ScGaHfO5 in P-1, #2; r²SCAN; D_calc 6.17 g/cc; E_compound − E_competing phases 66 meV per atom; atomisation energy per atom 6.65 eV atom⁻¹